* amorphous InGaZnO4 (cooled at 270 K/ps), O atom (bonded to 2 Ga and 1 Zn; 3.73 Å from the defect) at interstitial H (charge -1; as H on metal; nearest metals Ga at 1.8 Å, Zn at 1.8 Å, Zn at 2.0 Å, Ga at 2.7 Å and In at 3.5 Å): LAK on r2SCAN geometries (remark: such values missed their lab check; a learned potential made the glass; usually not the lowest form at this charge) quadrupole coupling C_Q of ¹⁷O 4.89 MHz